DFT results

Q: What does B3LYP-D4/C-PCM give for the first activated complex in the wet etching of the Mo-N bond of MoO$_{2}$(OH)-NHMoO$_{2}$OH, a cluster for the oxidised surface of a Mo nitride, by H$_{3}$PO$_{4}$ in water (3 further explicit waters, etchant at 1 mol/L, a path on which the metal first binds the new group; at this point: Mo-O forms)?
A: The Mo-N bond distance (bond to the leaving group) is 2.216 Å, the magnitude of the unstable-mode frequency is 36 cm-1, the length of the forming Mo–O bond is 3.032 Å and the entering group–reaction centre–leaving group angle is 97 degrees.